Relaxed structures from a DFT study of SiMe3(NMe2) adsorbed on bare Ru(10-10)

They can include metastable forms and reference structures, such as a clean host or a free molecule. Learned potentials proposed many of the starting structures, and made any amorphous part.

A slab (C5H15NRu64Si), relaxed in r2SCAN+rVV10 with the first 32 atoms held:
86
Lattice="10.788 0 0 -5.394 8.5036 0 0 0 29" pbc="T T F"
Ru 0 1.063 5
Ru 2.697 1.063 5
Ru 5.394 1.063 5
Ru 8.091 1.063 5
Ru -2.697 5.315 5
Ru 0 5.315 5
Ru 2.697 5.315 5
Ru 5.394 5.315 5
Ru -1.349 3.189 5.779
Ru 1.349 3.189 5.779
Ru 4.045 3.189 5.779
Ru 6.743 3.189 5.779
Ru -4.045 7.441 5.779
Ru -1.349 7.441 5.779
Ru 1.349 7.441 5.779
Ru 4.045 7.441 5.779
Ru 1.349 1.063 7.336
Ru 4.045 1.063 7.336
Ru 6.743 1.063 7.336
Ru 9.44 1.063 7.336
Ru -1.349 5.315 7.336
Ru 1.349 5.315 7.336
Ru 4.045 5.315 7.336
Ru 6.743 5.315 7.336
Ru 0 3.189 8.114
Ru 2.697 3.189 8.114
Ru 5.394 3.189 8.114
Ru 8.091 3.189 8.114
Ru -2.697 7.441 8.114
Ru 0 7.441 8.114
Ru 2.697 7.441 8.114
Ru 5.394 7.441 8.114
Ru -0.001 1.065 9.703
Ru 2.699 1.069 9.708
Ru 5.391 1.07 9.707
Ru 8.089 1.065 9.705
Ru -2.699 5.308 9.706
Ru 0 5.315 9.706
Ru 2.697 5.308 9.708
Ru 5.391 5.31 9.707
Ru -1.346 3.188 10.491
Ru 1.345 3.189 10.483
Ru 4.049 3.19 10.497
Ru 6.732 3.188 10.483
Ru -4.045 7.442 10.457
Ru -1.349 7.44 10.459
Ru 1.348 7.439 10.462
Ru 4.043 7.44 10.459
Ru 1.34 1.052 12.008
Ru 4.054 1.06 12.009
Ru 6.739 1.055 12.009
Ru 9.441 1.05 12.016
Ru -1.348 5.327 12.018
Ru 1.347 5.321 12.018
Ru 4.05 5.32 12.015
Ru 6.745 5.322 12.005
Ru -0.009 3.194 12.684
Ru 2.677 3.179 12.716
Ru 8.112 3.181 12.685
Ru -2.703 7.444 12.676
Ru 0.003 7.445 12.685
Ru 2.697 7.437 12.682
Ru 5.395 7.439 12.68
Ru 5.415 3.193 12.768
H 2.49 2.141 14.572
H 5.124 0.363 14.845
H 7.819 3.577 14.779
H 2.82 3.928 14.84
H 6.356 5.418 14.832
H 7.205 1.893 15.036
N 5.716 3.413 15.035
H 4.651 5.242 15.234
C 2.81 2.921 15.302
C 7.083 2.937 15.323
C 5.646 4.842 15.432
C 4.88 0.658 15.873
Si 4.486 2.47 15.977
H 2.016 2.948 16.053
H 4.008 0.073 16.181
H 7.344 3.062 16.384
H 5.717 0.386 16.521
H 5.893 4.96 16.494
C 4.576 2.992 17.774
H 4.205 4.005 17.939
H 5.588 2.926 18.182
H 3.95 2.312 18.36

A slab (C5H15NRu64Si), relaxed in r2SCAN+rVV10 with the first 32 atoms held:
86
Lattice="10.788 0 0 -5.394 8.5036 0 0 0 29" pbc="T T F"
Ru 0 1.063 5
Ru 2.697 1.063 5
Ru 5.394 1.063 5
Ru 8.091 1.063 5
Ru -2.697 5.315 5
Ru 0 5.315 5
Ru 2.697 5.315 5
Ru 5.394 5.315 5
Ru -1.349 3.189 5.779
Ru 1.349 3.189 5.779
Ru 4.045 3.189 5.779
Ru 6.743 3.189 5.779
Ru -4.045 7.441 5.779
Ru -1.349 7.441 5.779
Ru 1.349 7.441 5.779
Ru 4.045 7.441 5.779
Ru 1.349 1.063 7.336
Ru 4.045 1.063 7.336
Ru 6.743 1.063 7.336
Ru 9.44 1.063 7.336
Ru -1.349 5.315 7.336
Ru 1.349 5.315 7.336
Ru 4.045 5.315 7.336
Ru 6.743 5.315 7.336
Ru 0 3.189 8.114
Ru 2.697 3.189 8.114
Ru 5.394 3.189 8.114
Ru 8.091 3.189 8.114
Ru -2.697 7.441 8.114
Ru 0 7.441 8.114
Ru 2.697 7.441 8.114
Ru 5.394 7.441 8.114
Ru 0.002 1.061 9.705
Ru 2.7 1.056 9.707
Ru 5.392 1.057 9.709
Ru 8.092 1.062 9.703
Ru -2.694 5.32 9.707
Ru 0 5.322 9.708
Ru 2.698 5.315 9.706
Ru 5.396 5.321 9.706
Ru -1.346 3.189 10.458
Ru 1.35 3.19 10.462
Ru 4.046 3.19 10.459
Ru 6.742 3.188 10.457
Ru -4.035 7.442 10.483
Ru -1.352 7.439 10.497
Ru 1.352 7.44 10.483
Ru 4.043 7.441 10.491
Ru 1.353 1.071 12.009
Ru 4.037 1.066 12.009
Ru 6.751 1.074 12.008
Ru 9.438 1.076 12.016
Ru -1.353 5.309 12.015
Ru 1.351 5.309 12.017
Ru 4.046 5.303 12.018
Ru 6.74 5.307 12.005
Ru 0 3.193 12.682
Ru 2.694 3.185 12.685
Ru 5.4 3.186 12.676
Ru 8.091 3.191 12.68
Ru 0.02 7.45 12.716
Ru 2.707 7.436 12.683
Ru 5.373 7.45 12.685
Ru -2.717 7.436 12.768
H 0.219 8.468 14.577
H 7.113 5.216 14.827
H -0.124 6.681 14.832
H 5.666 7.069 14.783
H 3.044 1.768 14.853
H 0.901 0.244 15.037
N -3.017 7.215 15.035
H -1.968 5.376 15.231
C -4.38 7.703 15.325
C -0.106 7.684 15.302
C -2.96 5.785 15.429
C 3.242 1.456 15.886
Si -1.779 8.143 15.981
H 0.688 7.647 16.052
H 4.107 2.025 16.238
H -4.64 7.581 16.387
H 2.383 1.73 16.503
H -3.209 5.666 16.49
C -1.871 7.612 17.775
H -1.507 6.596 17.934
H -2.881 7.682 18.185
H -1.239 8.283 18.364

A slab (C5H15NRu64Si), relaxed in r2SCAN+rVV10 with the first 32 atoms held:
86
Lattice="10.788 0 0 -5.394 8.5036 0 0 0 29" pbc="T T F"
Ru 0 1.063 5
Ru 2.697 1.063 5
Ru 5.394 1.063 5
Ru 8.091 1.063 5
Ru -2.697 5.315 5
Ru 0 5.315 5
Ru 2.697 5.315 5
Ru 5.394 5.315 5
Ru -1.349 3.189 5.779
Ru 1.349 3.189 5.779
Ru 4.045 3.189 5.779
Ru 6.743 3.189 5.779
Ru -4.045 7.441 5.779
Ru -1.349 7.441 5.779
Ru 1.349 7.441 5.779
Ru 4.045 7.441 5.779
Ru 1.349 1.063 7.336
Ru 4.045 1.063 7.336
Ru 6.743 1.063 7.336
Ru 9.44 1.063 7.336
Ru -1.349 5.315 7.336
Ru 1.349 5.315 7.336
Ru 4.045 5.315 7.336
Ru 6.743 5.315 7.336
Ru 0 3.189 8.114
Ru 2.697 3.189 8.114
Ru 5.394 3.189 8.114
Ru 8.091 3.189 8.114
Ru -2.697 7.441 8.114
Ru 0 7.441 8.114
Ru 2.697 7.441 8.114
Ru 5.394 7.441 8.114
Ru -0.002 1.061 9.707
Ru 2.697 1.063 9.704
Ru 5.394 1.063 9.704
Ru 8.093 1.061 9.707
Ru -2.697 5.315 9.707
Ru 0.001 5.315 9.707
Ru 2.698 5.317 9.709
Ru 5.393 5.317 9.709
Ru -1.348 3.189 10.471
Ru 1.349 3.19 10.471
Ru 4.046 3.189 10.472
Ru 6.742 3.19 10.471
Ru -4.048 7.44 10.476
Ru -1.348 7.44 10.481
Ru 1.351 7.44 10.476
Ru 4.046 7.439 10.496
Ru 1.364 1.071 12
Ru 4.046 1.069 12.019
Ru 6.727 1.071 12
Ru 9.44 1.072 11.999
Ru -1.348 5.307 12.021
Ru 1.346 5.311 12.018
Ru 4.046 5.307 12.021
Ru 6.745 5.311 12.017
Ru 0.013 3.179 12.702
Ru 2.707 3.196 12.689
Ru 5.384 3.196 12.689
Ru 8.078 3.179 12.702
Ru -2.675 7.434 12.677
Ru -0.022 7.434 12.677
Ru 2.68 7.453 12.711
Ru 5.412 7.453 12.711
H -4.979 8.403 14.53
H 2.287 8.4 14.534
H -0.052 2.61 14.699
H 8.145 2.608 14.698
H 2.745 6.702 15.049
H 5.358 6.705 15.049
C 2.537 7.727 15.394
C 5.563 7.731 15.392
C -0.157 2.406 15.813
C 8.249 2.402 15.812
H -4.307 7.69 15.984
H 1.621 7.681 15.988
N 9.441 1.662 16.082
H 0.746 1.862 16.093
H 7.348 1.856 16.09
Si 4.05 8.423 16.247
H -0.164 3.386 16.299
H 8.252 3.382 16.299
C 4.053 7.941 18.05
H 4.055 6.854 18.163
H 3.17 8.331 18.561
H 4.934 8.335 18.56

A slab (C5H15NRu64Si), relaxed in r2SCAN+rVV10 with the first 32 atoms held:
86
Lattice="10.788 0 0 -5.394 8.5036 0 0 0 29" pbc="T T F"
Ru 0 1.063 5
Ru 2.697 1.063 5
Ru 5.394 1.063 5
Ru 8.091 1.063 5
Ru -2.697 5.315 5
Ru 0 5.315 5
Ru 2.697 5.315 5
Ru 5.394 5.315 5
Ru -1.349 3.189 5.779
Ru 1.349 3.189 5.779
Ru 4.045 3.189 5.779
Ru 6.743 3.189 5.779
Ru -4.045 7.441 5.779
Ru -1.349 7.441 5.779
Ru 1.349 7.441 5.779
Ru 4.045 7.441 5.779
Ru 1.349 1.063 7.336
Ru 4.045 1.063 7.336
Ru 6.743 1.063 7.336
Ru 9.44 1.063 7.336
Ru -1.349 5.315 7.336
Ru 1.349 5.315 7.336
Ru 4.045 5.315 7.336
Ru 6.743 5.315 7.336
Ru 0 3.189 8.114
Ru 2.697 3.189 8.114
Ru 5.394 3.189 8.114
Ru 8.091 3.189 8.114
Ru -2.697 7.441 8.114
Ru 0 7.441 8.114
Ru 2.697 7.441 8.114
Ru 5.394 7.441 8.114
Ru 0.002 1.067 9.699
Ru 2.697 1.078 9.7
Ru 5.393 1.075 9.71
Ru 8.091 1.063 9.706
Ru -2.697 5.309 9.706
Ru -0.006 5.312 9.707
Ru 2.692 5.303 9.713
Ru 5.387 5.305 9.704
Ru 1.34 3.195 10.443
Ru -1.355 3.188 10.482
Ru 4.038 3.191 10.475
Ru 6.741 3.191 10.476
Ru -4.046 7.442 10.462
Ru 1.345 7.426 10.482
Ru 4.044 7.439 10.46
Ru -1.35 7.451 10.451
Ru 1.363 1.072 12.007
Ru 4.058 1.075 11.994
Ru 6.753 1.066 12
Ru 9.443 1.066 12.011
Ru -1.365 5.324 12
Ru 1.355 5.288 12.04
Ru 4.062 5.309 12.018
Ru 6.745 5.312 12.015
Ru -0.019 3.138 12.741
Ru 8.104 3.183 12.694
Ru -2.721 7.446 12.662
Ru 5.397 7.444 12.667
Ru -0.011 7.464 12.673
Ru 2.73 7.458 12.676
Ru 2.692 3.177 12.842
Ru 5.417 3.194 12.763
H 1.141 5.5 13.902
C 1.369 4.359 14.089
H 0.336 3.985 14.457
H -0.578 8.476 14.689
Si 3.789 2.306 14.851
N 5.47 3.079 14.926
H 6.618 1.305 15.033
H 1.921 4.457 15.023
H 7.538 2.803 15.249
H 4.657 5.019 15.152
H -2.289 8.45 15.174
C 4.056 0.48 15.306
H 6.416 4.935 15.257
C 6.584 2.299 15.475
C 5.489 4.424 15.531
H 4.357 0.372 16.354
H 1.958 2.461 16.526
C 2.97 2.874 16.472
H 6.498 2.217 16.568
H 2.9 3.952 16.617
H 5.422 4.348 16.624
H 3.538 2.467 17.314

A slab (C5H15NRu64Si), relaxed in r2SCAN+rVV10 with the first 32 atoms held:
86
Lattice="10.788 0 0 -5.394 8.5036 0 0 0 29" pbc="T T F"
Ru 0 1.063 5
Ru 2.697 1.063 5
Ru 5.394 1.063 5
Ru 8.091 1.063 5
Ru -2.697 5.315 5
Ru 0 5.315 5
Ru 2.697 5.315 5
Ru 5.394 5.315 5
Ru -1.349 3.189 5.779
Ru 1.349 3.189 5.779
Ru 4.045 3.189 5.779
Ru 6.743 3.189 5.779
Ru -4.045 7.441 5.779
Ru -1.349 7.441 5.779
Ru 1.349 7.441 5.779
Ru 4.045 7.441 5.779
Ru 1.349 1.063 7.336
Ru 4.045 1.063 7.336
Ru 6.743 1.063 7.336
Ru 9.44 1.063 7.336
Ru -1.349 5.315 7.336
Ru 1.349 5.315 7.336
Ru 4.045 5.315 7.336
Ru 6.743 5.315 7.336
Ru 0 3.189 8.114
Ru 2.697 3.189 8.114
Ru 5.394 3.189 8.114
Ru 8.091 3.189 8.114
Ru -2.697 7.441 8.114
Ru 0 7.441 8.114
Ru 2.697 7.441 8.114
Ru 5.394 7.441 8.114
Ru 0.001 1.068 9.707
Ru 2.705 1.079 9.703
Ru 5.395 1.063 9.704
Ru 8.1 1.055 9.704
Ru -2.698 5.315 9.712
Ru 0.003 5.311 9.71
Ru 2.701 5.317 9.7
Ru 5.399 5.318 9.704
Ru 4.061 3.206 10.449
Ru -1.359 3.185 10.462
Ru 1.365 3.196 10.479
Ru 6.745 3.184 10.475
Ru -4.042 7.438 10.462
Ru -1.345 7.445 10.481
Ru 1.353 7.44 10.463
Ru 4.051 7.421 10.5
Ru 1.367 1.052 11.976
Ru 4.032 1.107 12.019
Ru 6.737 1.057 12.013
Ru 9.427 1.067 12.003
Ru -1.343 5.296 12.014
Ru 1.337 5.325 12.002
Ru 6.761 5.298 12.004
Ru 4.029 5.279 12.084
Ru 0.008 3.165 12.703
Ru 5.44 3.174 12.712
Ru 8.069 3.186 12.691
Ru -2.663 7.44 12.654
Ru -0.022 7.445 12.669
Ru 5.439 7.476 12.716
Ru 2.6 3.19 12.788
Ru 2.66 7.479 12.75
Si 4.238 6.079 14.429
C 1.409 2.817 14.547
H -4.574 8.003 14.544
H 0.263 2.816 14.61
H 1.677 1.829 14.93
H 1.424 5.502 14.874
N 2.772 7.123 14.878
C 5.727 7.151 15.094
H 9.16 0.464 15.183
H 1.678 3.582 15.277
H 6.524 6.451 15.345
C 1.613 6.416 15.434
H 0.718 7.048 15.355
H 7.431 0.478 15.524
H 3.569 3.954 15.64
H 5.31 4.192 15.559
C 2.951 8.387 15.612
C 4.354 4.704 15.716
H 5.356 7.638 15.999
H 1.779 6.176 16.494
H 4.358 5.122 16.729
H 3.148 8.189 16.675

A slab (C5H15NRu64Si), relaxed in rev-vdW-DF2 with the first 32 atoms held:
86
Lattice="10.8452 0 0 -5.4226 8.5487 0 0 0 29.1537" pbc="T T F"
Ru 0 1.069 5.027
Ru 2.711 1.069 5.027
Ru 5.423 1.069 5.027
Ru 8.134 1.069 5.027
Ru -2.711 5.343 5.027
Ru 0 5.343 5.027
Ru 2.711 5.343 5.027
Ru 5.423 5.343 5.027
Ru -1.356 3.206 5.81
Ru 1.356 3.206 5.81
Ru 4.066 3.206 5.81
Ru 6.779 3.206 5.81
Ru -4.066 7.48 5.81
Ru -1.356 7.48 5.81
Ru 1.356 7.48 5.81
Ru 4.066 7.48 5.81
Ru 1.356 1.069 7.375
Ru 4.066 1.069 7.375
Ru 6.779 1.069 7.375
Ru 9.49 1.069 7.375
Ru -1.356 5.343 7.375
Ru 1.356 5.343 7.375
Ru 4.066 5.343 7.375
Ru 6.779 5.343 7.375
Ru 0 3.206 8.157
Ru 2.711 3.206 8.157
Ru 5.423 3.206 8.157
Ru 8.134 3.206 8.157
Ru -2.711 7.48 8.157
Ru 0 7.48 8.157
Ru 2.711 7.48 8.157
Ru 5.423 7.48 8.157
Ru 8.135 1.067 9.749
Ru 0.002 1.066 9.752
Ru 2.714 1.062 9.753
Ru 5.42 1.063 9.755
Ru -2.709 5.348 9.754
Ru -0.001 5.349 9.754
Ru 2.712 5.343 9.752
Ru 5.425 5.349 9.752
Ru -1.354 3.206 10.509
Ru 1.357 3.207 10.513
Ru 4.067 3.206 10.51
Ru 6.778 3.204 10.508
Ru -4.055 7.482 10.535
Ru 1.358 7.48 10.533
Ru 4.065 7.48 10.539
Ru -1.36 7.479 10.55
Ru 1.359 1.075 12.071
Ru 4.059 1.071 12.071
Ru 6.786 1.079 12.067
Ru 9.488 1.082 12.074
Ru -1.361 5.336 12.074
Ru 1.358 5.336 12.075
Ru 4.066 5.329 12.076
Ru 6.775 5.336 12.064
Ru 0 3.209 12.749
Ru 5.428 3.203 12.744
Ru 8.133 3.206 12.747
Ru 2.723 7.475 12.747
Ru 5.397 7.487 12.746
Ru 2.708 3.203 12.751
Ru -2.731 7.476 12.84
Ru 0.021 7.487 12.778
H 0.223 8.463 14.634
H 7.136 5.245 14.887
H -0.107 6.664 14.939
H 5.701 7.134 14.871
H 3.134 1.771 14.958
N -3.025 7.244 15.119
H 0.938 0.257 15.154
H -1.987 5.383 15.285
C -4.383 7.748 15.426
C -0.092 7.684 15.385
C -2.98 5.803 15.495
C 3.309 1.439 15.997
H 0.718 7.677 16.132
Si -1.763 8.158 16.078
H 4.183 1.993 16.376
H -4.64 7.609 16.496
H 2.438 1.721 16.608
H -3.227 5.671 16.564
C -1.859 7.607 17.877
H -1.516 6.573 18.025
H -2.873 7.697 18.294
H -1.203 8.263 18.472

A slab (C5H15NRu64Si), relaxed in vdW-DF2 with the first 32 atoms held:
86
Lattice="11.1785 0 0 -5.5893 8.8114 0 0 0 30.0498" pbc="T T F"
Ru 0 1.101 5.181
Ru 2.795 1.101 5.181
Ru 5.589 1.101 5.181
Ru 8.384 1.101 5.181
Ru -2.795 5.507 5.181
Ru 0 5.507 5.181
Ru 2.795 5.507 5.181
Ru 5.589 5.507 5.181
Ru -1.398 3.304 5.988
Ru 1.398 3.304 5.988
Ru 4.191 3.304 5.988
Ru 6.987 3.304 5.988
Ru -4.191 7.71 5.988
Ru -1.398 7.71 5.988
Ru 1.398 7.71 5.988
Ru 4.191 7.71 5.988
Ru 1.398 1.101 7.602
Ru 4.191 1.101 7.602
Ru 6.987 1.101 7.602
Ru 9.782 1.101 7.602
Ru -1.398 5.507 7.602
Ru 1.398 5.507 7.602
Ru 4.191 5.507 7.602
Ru 6.987 5.507 7.602
Ru 0 3.304 8.408
Ru 2.795 3.304 8.408
Ru 5.589 3.304 8.408
Ru 8.384 3.304 8.408
Ru -2.795 7.71 8.408
Ru 0 7.71 8.408
Ru 2.795 7.71 8.408
Ru 5.589 7.71 8.408
Ru 8.384 1.1 10.047
Ru 2.795 5.509 10.049
Ru 0.003 1.1 10.053
Ru 2.796 1.095 10.054
Ru 5.586 1.099 10.054
Ru -2.793 5.514 10.054
Ru -0.002 5.511 10.055
Ru 5.593 5.512 10.053
Ru -1.397 3.305 10.833
Ru 1.399 3.305 10.836
Ru 4.191 3.305 10.832
Ru 6.987 3.304 10.832
Ru -4.178 7.712 10.862
Ru -1.405 7.709 10.872
Ru 1.396 7.71 10.85
Ru 4.192 7.711 10.854
Ru 6.988 5.505 12.449
Ru 1.4 1.105 12.454
Ru 4.188 1.103 12.452
Ru 6.994 1.112 12.451
Ru 9.776 1.116 12.454
Ru -1.403 5.504 12.458
Ru 1.401 5.499 12.455
Ru 4.188 5.494 12.455
Ru 0 3.306 13.142
Ru 2.791 3.302 13.141
Ru 5.595 3.306 13.135
Ru 8.383 3.306 13.14
Ru 0.026 7.714 13.14
Ru 2.801 7.707 13.132
Ru 5.554 7.713 13.126
Ru -2.799 7.719 13.255
H 0.252 8.32 15.372
H 3.558 1.796 15.51
H 7.408 5.557 15.496
H 5.997 7.499 15.495
H 1.066 0.306 15.83
N -3.06 7.553 15.776
H -2.051 5.664 15.872
C -3.031 6.08 16.103
C -4.441 8.063 16.082
H 0.02 6.801 16.277
C -0.081 7.887 16.33
C 3.553 1.502 16.563
Si -1.817 8.458 16.786
H 2.625 1.864 17.014
H 4.384 2.02 17.053
H -4.702 7.916 17.139
H 0.633 8.25 17.078
H -3.264 5.906 17.162
C -2.099 8.041 18.619
H -1.88 6.997 18.852
H -3.119 8.255 18.949
H -1.427 8.659 19.223

A slab (C5H15NRu64Si), relaxed in rev-vdW-DF2 with the first 32 atoms held:
86
Lattice="10.8452 0 0 -5.4226 8.5487 0 0 0 29.1537" pbc="T T F"
Ru 0 1.069 5.027
Ru 2.711 1.069 5.027
Ru 5.423 1.069 5.027
Ru 8.134 1.069 5.027
Ru -2.711 5.343 5.027
Ru 0 5.343 5.027
Ru 2.711 5.343 5.027
Ru 5.423 5.343 5.027
Ru -1.356 3.206 5.81
Ru 1.356 3.206 5.81
Ru 4.066 3.206 5.81
Ru 6.779 3.206 5.81
Ru -4.066 7.48 5.81
Ru -1.356 7.48 5.81
Ru 1.356 7.48 5.81
Ru 4.066 7.48 5.81
Ru 1.356 1.069 7.375
Ru 4.066 1.069 7.375
Ru 6.779 1.069 7.375
Ru 9.49 1.069 7.375
Ru -1.356 5.343 7.375
Ru 1.356 5.343 7.375
Ru 4.066 5.343 7.375
Ru 6.779 5.343 7.375
Ru 0 3.206 8.157
Ru 2.711 3.206 8.157
Ru 5.423 3.206 8.157
Ru 8.134 3.206 8.157
Ru -2.711 7.48 8.157
Ru 0 7.48 8.157
Ru 2.711 7.48 8.157
Ru 5.423 7.48 8.157
Ru 2.718 1.083 9.748
Ru 2.716 5.345 9.748
Ru 0 1.073 9.753
Ru 5.423 1.069 9.75
Ru 8.142 1.061 9.751
Ru -2.712 5.343 9.757
Ru 0.003 5.34 9.756
Ru 5.426 5.345 9.753
Ru -1.364 3.202 10.515
Ru 1.371 3.213 10.53
Ru 4.081 3.223 10.502
Ru 6.78 3.202 10.524
Ru -4.065 7.476 10.512
Ru -1.353 7.484 10.529
Ru 1.36 7.48 10.514
Ru 4.072 7.462 10.555
Ru 1.373 1.055 12.034
Ru 4.053 1.112 12.076
Ru 6.772 1.062 12.07
Ru 9.477 1.075 12.062
Ru -1.351 5.323 12.072
Ru 4.051 5.31 12.145
Ru 6.796 5.328 12.065
Ru 1.344 5.354 12.063
Ru -2.675 7.478 12.719
Ru -0.026 7.486 12.733
Ru 0.011 3.183 12.77
Ru 2.617 3.203 12.847
Ru 5.467 3.19 12.774
Ru 8.111 3.202 12.757
Ru 2.671 7.516 12.815
Ru 5.466 7.513 12.781
Si 4.266 6.136 14.513
C 1.422 2.84 14.617
H -4.586 8.07 14.613
H 0.269 2.837 14.691
H 1.701 1.85 15.005
H 1.442 5.546 14.968
N 2.784 7.184 14.957
H 9.198 0.496 15.241
C 5.758 7.225 15.175
H 1.7 3.619 15.341
H 6.555 6.52 15.447
H 0.722 7.1 15.447
C 1.629 6.47 15.526
H 7.46 0.503 15.598
H 3.594 4.01 15.744
H 5.348 4.247 15.657
C 2.962 8.458 15.684
C 4.386 4.763 15.815
H 5.375 7.727 16.076
H 1.803 6.238 16.595
H 4.391 5.194 16.832
H 3.169 8.267 16.755

A slab (C5H15NRu64Si), relaxed in vdW-DF2 with the first 32 atoms held:
86
Lattice="11.1785 0 0 -5.5893 8.8114 0 0 0 30.0498" pbc="T T F"
Ru 0 1.101 5.181
Ru 2.795 1.101 5.181
Ru 5.589 1.101 5.181
Ru 8.384 1.101 5.181
Ru -2.795 5.507 5.181
Ru 0 5.507 5.181
Ru 2.795 5.507 5.181
Ru 5.589 5.507 5.181
Ru -1.398 3.304 5.988
Ru 1.398 3.304 5.988
Ru 4.191 3.304 5.988
Ru 6.987 3.304 5.988
Ru -4.191 7.71 5.988
Ru -1.398 7.71 5.988
Ru 1.398 7.71 5.988
Ru 4.191 7.71 5.988
Ru 1.398 1.101 7.602
Ru 4.191 1.101 7.602
Ru 6.987 1.101 7.602
Ru 9.782 1.101 7.602
Ru -1.398 5.507 7.602
Ru 1.398 5.507 7.602
Ru 4.191 5.507 7.602
Ru 6.987 5.507 7.602
Ru 0 3.304 8.408
Ru 2.795 3.304 8.408
Ru 5.589 3.304 8.408
Ru 8.384 3.304 8.408
Ru -2.795 7.71 8.408
Ru 0 7.71 8.408
Ru 2.795 7.71 8.408
Ru 5.589 7.71 8.408
Ru 2.802 1.117 10.049
Ru 0.002 1.095 10.055
Ru 5.596 1.097 10.055
Ru 8.388 1.096 10.057
Ru -2.785 5.503 10.055
Ru 0.006 5.504 10.061
Ru 2.798 5.506 10.054
Ru 5.593 5.524 10.052
Ru 4.218 3.311 10.786
Ru 6.988 3.31 10.842
Ru -4.162 7.709 10.784
Ru 4.183 7.702 10.845
Ru -1.394 3.299 10.862
Ru 1.416 3.303 10.868
Ru -1.398 7.717 10.851
Ru 1.408 7.71 10.857
Ru 1.379 1.043 12.434
Ru 6.971 1.097 12.449
Ru 1.388 5.532 12.45
Ru 4.165 5.472 12.449
Ru 4.165 1.147 12.452
Ru 9.767 1.086 12.452
Ru -1.41 5.504 12.456
Ru 6.969 5.535 12.455
Ru 0.017 3.294 13.144
Ru 5.611 3.31 13.139
Ru 8.353 3.311 13.134
Ru -2.781 7.714 13.147
Ru -0.047 7.716 13.136
Ru 2.735 3.301 13.233
Ru 2.795 7.717 13.245
Ru 5.573 7.712 13.208
C 1.755 3.103 15.166
H 0.648 3.212 15.276
Si 4.779 7.533 15.523
N 2.923 7.888 15.531
H 8.748 1.203 15.576
H 2.014 2.122 15.563
H 7.089 0.641 15.804
H 2.191 3.893 15.779
H 2.26 5.887 15.837
H 4.545 5.019 15.851
C 8.134 0.436 16.043
H 0.998 7.112 16.011
C 2.05 6.882 16.212
H -0.122 1.024 16.371
H 6.091 5.641 16.418
C 5.016 5.846 16.385
C 5.572 8.805 16.71
H -4.536 8.585 16.775
H 8.266 0.479 17.131
H 2.212 6.903 17.298
H 4.643 5.864 17.415
H 5.149 8.722 17.717
